First-principles data

1. Sc₂CoRh₃Sn₂ [Fmmm, no. 69], ε_[100] = -1.5%, uniaxial: DFT-HSE06 computed bandgap energy 0.00 eV